Crystal & Space group & Case & Theory & Result \\
\hline
PtLi$_{2}$Cu$_{4}$ & I4/mmm & - & DFT (r2SCAN) & resistivity ρ at 300 K 7.1 uOhm cm \\
SrMgO$_{2}$ & P4/nmm & - & hybrid DFT (HSE06) & heat of formation -2.72 eV atom⁻¹ \\
IrRhPt10 & I4/mmm & at 1.5 GPa & hybrid DFT (HSE06) & calculated VBM–CBM gap 0.00 eV \\
YSc$_{6}$AlN$_{8}$ & Cmmm & - & PET-MAD-S 1.6 (machine-learned potential) & lowest zone-center optical phonon frequency (negative if imaginary) 122.3 cm-1 \\